Within harmonic transition-state theory on optB88-vdW//rev-vdW-DF2, the reaction CH3C(C)CHC(C)CH3* → CH3C(C)CH* + CH3CC* on Ru(0001) (remark: the same calculation in rev-vdW-DF2 missed its lab check on barriers) is found to have a decadic logarithm of the forward rate coefficient in s⁻¹ at 200 °C of -2.4, a decadic logarithm of the forward rate coefficient in s⁻¹ at 300 °C of 0.4, a decadic logarithm of the forward rate coefficient in s⁻¹ at 400 °C of 2.4 and a log10 of the reverse rate constant in s⁻¹ at 300 °C, per site at unit coverages of 3.6.
CH<sub>3</sub>CNCH<sub>2</sub>(ads) → CH<sub>3</sub>CNCH(ads) + H(ads) on IrAl(110) with mixed Al/Ir termination was studied in harmonic transition-state theory on optB88-vdW//rev-vdW-DF2 (remark: the same calculation in rev-vdW-DF2 missed its lab check on barriers), where its decadic logarithm of the forward rate coefficient in s⁻¹ at 200 °C equals 9.0, its decadic logarithm of the forward rate coefficient in s⁻¹ at 300 °C equals 9.9, its decadic logarithm of the forward rate coefficient in s⁻¹ at 400 °C equals 10.5 and its log10 of the reverse rate constant in s⁻¹ at 300 °C, per site at unit coverages equals 4.3.
Within harmonic transition-state theory on rev-vdW-DF2, the F-transfer step from adsorbed SiF<sub>2</sub>CH<sub>3</sub> to the Ir(111) surface, SiF<sub>2</sub>CH<sub>3</sub>* → SiFCH<sub>3</sub>* + F* (remark: this method missed its lab check on barriers) is found to have a decadic logarithm of the forward rate coefficient in s⁻¹ at 200 °C of -1.8, a decadic logarithm of the forward rate coefficient in s⁻¹ at 300 °C of 0.8, a decadic logarithm of the forward rate coefficient in s⁻¹ at 400 °C of 2.5 and a log10 of the reverse rate constant in s⁻¹ at 300 °C, per site at unit coverages of 9.7.
Within harmonic transition-state theory on r2SCAN+rVV10//rev-vdW-DF2, the Langmuir–Hinshelwood step MoCl<sub>4</sub>* + H* → MoCl<sub>3</sub>* + HCl* on the (110) surface of Mo precovered with 10.7 H per nm² (supercell area of 1.12 nm²) (remark: the same calculation in rev-vdW-DF2 missed its lab check on clean surfaces' barriers; it may split as it lands; the barrier may be too high, as the path starts above the reactants' lowest state; only an estimate, as no saddle converged; may be too fast, as any rise to the separated fragments isn't counted) is found to have a log10 of the forward rate coefficient in s⁻¹ per surface site at 200 °C, for unit coverages of the reactants of -16.1, a log10 of the forward rate coefficient in s⁻¹ per surface site at 300 °C, for unit coverages of the reactants of -10.9 and a log10 of the forward rate coefficient in s⁻¹ per surface site at 400 °C, for unit coverages of the reactants of -7.2.
the reaction Rh(EtCp)(CO)2* → Rh(EtCp)(CO)* + CO* on Rh(111) was studied in harmonic transition-state theory on r2SCAN+rVV10//rev-vdW-DF2 (remark: the same calculation in rev-vdW-DF2 missed its lab check on barriers; it probably has a faster way to split; the slab's lower magnetic state isn't used), where its decadic logarithm of the forward rate coefficient in s⁻¹ at 200 °C equals 12.8, its decadic logarithm of the forward rate coefficient in s⁻¹ at 300 °C equals 12.8, its decadic logarithm of the forward rate coefficient in s⁻¹ at 400 °C equals 12.8, its log10 of the reverse rate constant in s⁻¹ at 300 °C, per site at unit coverages equals 7.4 and its log10 of the reactive sticking probability at 300 °C equals 0.0.
Within harmonic transition-state theory on rev-vdW-DF2, Me-amd ligand loss from AlH<sub>2</sub>(Me-amd)* to give AlH<sub>2</sub>* and Me-amd* on RhAl(110) with Al/Rh termination (Me-amd: N,N'-dimethylacetamidinate) (remark: this method missed its lab check on barriers; only an estimate, as no saddle converged; further bonds break past the saddle) is found to have a decadic logarithm of the forward rate coefficient in s⁻¹ at 200 °C of -8.3, a decadic logarithm of the forward rate coefficient in s⁻¹ at 300 °C of -4.9, a decadic logarithm of the forward rate coefficient in s⁻¹ at 400 °C of -2.4, a log10 of the reverse rate constant in s⁻¹ at 300 °C, per site at unit coverages of 5.1 and a log10 of the reactive sticking probability at 300 °C of 0.0.
Within harmonic transition-state theory on r2SCAN+rVV10//rev-vdW-DF2, CH<sub>3</sub>CH<sub>2</sub>CH<sub>2</sub>CH<sub>3</sub>* dissociation into CH<sub>3</sub>CH<sub>2</sub>CH<sub>2</sub>CH<sub>2</sub>* and H* on the Si-terminated C49-TiSi<sub>2</sub>(021) surface (a < c < b) (remark: the same calculation in rev-vdW-DF2 missed its lab check on barriers) is found to have a decadic logarithm of the forward rate coefficient in s⁻¹ at 200 °C of -4.8, a decadic logarithm of the forward rate coefficient in s⁻¹ at 300 °C of -2.1, a decadic logarithm of the forward rate coefficient in s⁻¹ at 400 °C of -0.1, a log10 of the reverse rate constant in s⁻¹ at 300 °C, per site at unit coverages of -7.2 and a log10 of the reactive sticking probability at 300 °C of -14.7.
the elementary step AlH<sub>2</sub>(CH<sub>3</sub>)* → AlH<sub>2</sub>* + CH<sub>3</sub>* on NiAl(110) with mixed Al/Ni termination was studied in harmonic transition-state theory on r2SCAN+rVV10//rev-vdW-DF2 (remark: the same calculation in rev-vdW-DF2 missed its lab check on barriers), where its decadic logarithm of the forward rate coefficient in s⁻¹ at 200 °C equals 3.6, its decadic logarithm of the forward rate coefficient in s⁻¹ at 300 °C equals 5.1, its decadic logarithm of the forward rate coefficient in s⁻¹ at 400 °C equals 6.2, its log10 of the reverse rate constant in s⁻¹ at 300 °C, per site at unit coverages equals 10.8 and its log10 of the reactive sticking probability at 300 °C equals 0.0.
the reaction CH3CH* → CH2CH* + H* on Cu(111) was studied in harmonic transition-state theory on optB88-vdW//rev-vdW-DF2 (remark: the same calculation in rev-vdW-DF2 missed its lab check on barriers), where its decadic logarithm of the forward rate coefficient in s⁻¹ at 200 °C equals 4.4, its decadic logarithm of the forward rate coefficient in s⁻¹ at 300 °C equals 5.8, its decadic logarithm of the forward rate coefficient in s⁻¹ at 400 °C equals 6.8 and its log10 of the reverse rate constant in s⁻¹ at 300 °C, per site at unit coverages equals 6.6.
the reaction Ti(Cp)* + H* → Ti* + CpH* on Al-terminated Al3Ti(110) was studied in harmonic transition-state theory on RPBE//rev-vdW-DF2 (remark: the saddle is only one stage's, and another may be higher; DFT didn't follow the whole path), where its log10 of the forward rate coefficient in s⁻¹ per surface site at 200 °C, for unit coverages of the reactants equals -18.0, its log10 of the forward rate coefficient in s⁻¹ per surface site at 300 °C, for unit coverages of the reactants equals -12.7, its log10 of the forward rate coefficient in s⁻¹ per surface site at 400 °C, for unit coverages of the reactants equals -9.0 and its log10 of the reverse rate constant in s⁻¹ at 300 °C, per site at unit coverages equals 7.3.
Within harmonic transition-state theory on RPBE//rev-vdW-DF2, the reaction N2H4* → NH2NH* + H* on W(110) is found to have a decadic logarithm of the forward rate coefficient in s⁻¹ at 200 °C of 8.4, a decadic logarithm of the forward rate coefficient in s⁻¹ at 300 °C of 9.3, a decadic logarithm of the forward rate coefficient in s⁻¹ at 400 °C of 9.9, a log10 of the reverse rate constant in s⁻¹ at 300 °C, per site at unit coverages of -2.1 and a log10 of the reactive sticking probability at 300 °C of -0.1.
Within harmonic transition-state theory on r2SCAN+rVV10//rev-vdW-DF2, the reaction SiCH3* + H* → CH4* + Si* on Si-terminated hexagonal MoSi2(10-11) (remark: the same calculation in rev-vdW-DF2 missed its lab check on barriers) is found to have a log10 of the forward rate coefficient in s⁻¹ per surface site at 200 °C, for unit coverages of the reactants of -11.0, a log10 of the forward rate coefficient in s⁻¹ per surface site at 300 °C, for unit coverages of the reactants of -6.8, a log10 of the forward rate coefficient in s⁻¹ per surface site at 400 °C, for unit coverages of the reactants of -3.8 and a log10 of the reverse rate constant in s⁻¹ at 300 °C, per site at unit coverages of -3.9.